Computed values

a single hydrogen adatom on a bare GaN(10-10) surface was studied in transition-state theory on r²SCAN+rVV10 (remark: this method missed its lab check on barriers), where its jump rate per path along the easiest diffusion direction at 25 °C equals 1.4e-19 s⁻¹, its jump rate per path along the easiest diffusion direction at 100 °C equals 4.1e-13 s⁻¹, its jump rate per path along the easiest diffusion direction at 250 °C equals 1e-05 s⁻¹ and its jump rate per path along the easiest diffusion direction at 400 °C equals 0.14 s⁻¹. the Si adatom on CaSi(001) (CrB-type, Ca/Si-terminated) (ideal bulk termination) was studied in PBEsol + transition-state theory with r²SCAN vibrations (remark: the same calculation in r2SCAN missed its lab check on pure metals' adatoms; a lower path may exist; this ideal face wouldn't be stable in equilibrium), where its log10 D_defect (cm²/s) at 300 °C, ⊥ [100] equals -15.6. Within ωB97M-V//ωB97X-D3(BJ), gaseous Ta(OEt)3⁻ (anion of: triethoxotantalum) (remark: the ion is at best metastable) is found to have a ground state multiplicity M of 2. An O atom (bonded to 1 Ga and 2 Zn; 3.00 Å from the defect) at interstitial H (charge +1; as a hydroxyl; nearest metals Ga at 2.2 Å, Ga at 2.3 Å, Ga at 2.6 Å, Ga at 2.8 Å and Ga at 3.4 Å) in amorphous Ga-Zn oxide (Ga:Zn = 2:1) was studied in r2SCAN meta-GGA (remark: such values missed their lab check; a learned potential made the glass), where its nuclear quadrupole coupling constant C_Q of ¹⁷O equals 5.23 MHz and its EFG asymmetry parameter η equals 0.51. Within non-spin-polarized r²SCAN+rVV10//rev-vdW-DF2, the reaction Si2* → 2 Si* on NbSi2(10-12) (remark: the same calculation in rev-vdW-DF2 missed its lab check; these minima needn't be the lowest) is found to have a forward reaction barrier relative to the local minimum directly before the TS of 0.373 eV and an E_a,rev from the local minimum directly following the TS of 0.243 eV. Within DD-PBE0 on HSE06 geometries, a Pt interstitial in Si (elemental silicon) (charge +1, spin 1/2, about C2h symmetry, nucleus: Pt with 6 Si at 2.38 to 2.43 Å, part of the defect, 2.38 Å from the atom with the most spin) (remark: transition-metal guests' couplings missed their lab check; probably depends on the cell's size; the orbital term is left out, and may be large) is found to have a ¹⁹⁵Pt dipolar hyperfine constant A_dip (A_∥ = A_iso + 2A_dip) of -23.3 MHz. An ordered monolayer of the amine C6H7N (R-NH2 → RNH2*, R = phenyl) on W(110) (clean surface) (Γ = 4.72 molecules nm⁻², 2/cell) was studied in rev-vdW-DF2 (remark: not checked against measurements), where its average reaction energy per adsorbate (uncoated surface and gas as reference, negative = favourable) equals -1.07 eV, its reaction energy per unit area relative to the uncoated surface and gas-phase molecules (negative = favorable) equals -5.1 eV/nm² and its work function Φ of the uncoated substrate equals 5.09 eV. Within CCSD(T)//PBE0-D3(BJ), the gas-phase reaction Al(NEtMe)3 → Al(NEtMe)2 + NEtMe (remark: not checked against measurements) is found to have a BDE at 298 K of 385.4 kJ mol⁻¹. the gas-phase DEA reaction GaFBr + e⁻ → GaBr⁻ + F was studied in B2GP-PLYP-D3(BJ)//ωB97X-D3(BJ) (remark: not checked against measurements), where its minimum energy thermochemically required for the reaction at 0 K equals 2.87 eV. the gas-phase reaction BCl3 + H2O → BCl2(OH) + HCl was studied in ωB97M(2)//PBE0-D3(BJ), where its ΔH_298K for the reaction equals -57.1 kJ mol⁻¹. A surface Si atom (bonded to 3 O and C; 1.6 Å below the surface's top heavy atom; one of 4 alike) of amorphous SiO2 surface at a coverage of 4.1 Si-CH3 groups per nm² was studied in r²SCAN+rVV10 (remark: one small patch, and a learned potential made the glass), where its minimum bond distance r_min(Si–O) equals 1.61 Å, its d_max(Si–O) equals 1.66 Å and its d(Si–C) equals 1.84 Å. Within HSE06 hybrid DFT, a Zn atom occupying a Ga lattice site in monoclinic gallia (ground-state structure at each charge state q) (remark: not checked against measurements) is found to have a (+1/0) CTL above the VBM of 0.69 eV, a pressure coefficient of the energy separation from the VBM up to the (+1/0) level of -15 meV/GPa and a pressure coefficient of the energy separation from the (+1/0) level up to the CBM of 61 meV/GPa.